{"compound": "bare Mo(110) surface", "system": "imidazole adsorbed, 1.12 nm² cell", "method": "transition-state theory on rev-vdW-DF2//r²SCAN+rVV10", "remark": "this method missed its lab check on desorption", "kB T² d ln k_des/dT for molecular desorption at 250 °C [eV]": 2.27, "lg(k_des/s⁻¹), molecular desorption, T = 150 °C": -8.5, "lg(k_des/s⁻¹), molecular desorption, T = 250 °C": -3.3, "lg(k_des/s⁻¹), molecular desorption, T = 350 °C": 0.2, "lg(k_des/s⁻¹), molecular desorption, T = 450 °C": 2.7}
{"compound": "an antiparallel bilayer of ZrSe2 on GaSe in AbbA AcB stacking", "system": "sites lettered from the bottom, anions in capitals, strained to a common lattice", "method": "rev-vdW-DF2", "remark": "not checked against measurements", "change in electrostatic potential from the bottom vacuum to the top vacuum [mV]": -172.6}
{"compound": "hydroxyl-terminated α-Al₂O₃(0001) at a bridging OH coverage of 15.3 nm⁻²", "system": "surface O atom (bonded to Al, and to P of the adsorbate; accepting an H bond from O; 0.3 Å above the adsorbate-free surface's top heavy atom) beside reacted PCl3 (split into Cl2P (on O) and HCl (with H from the slab, with no bond to the surface)), coverage 0.73 per nm²", "method": "r²SCAN+rVV10", "remark": "other products may be lower", "d(O–Al) [Å]": 1.93, "substrate–adsorbate bond distance d(O–P) [Å]": 1.56, "d(H···A) of the H-bond accepted from O [Å]": 2.30}
{"compound": "CoSi₂(111) without adsorbates, its outer trilayer consisting of one Co plane between two Si planes", "system": "N atom (bonded to 2 C and Sn, and to Si of the surface; N-C 1.46 to 1.47 Å, N-Sn 2.46 Å, N-surface Si 1.86 Å; one of 2 alike) of intact adsorbed Sn(NMe2)4, coverage 0.91 per nm²", "method": "RPBE ΔSCF on r²SCAN+rVV10 geometries", "remark": "its lab check passed, but had no case like this; partly dissociated, with a bond stretched by over 18%; at best metastable, as a reacted form is lower", "N 1s core-level binding energy relative to EF (calibrated against one experimental peak) [eV]": 398.53}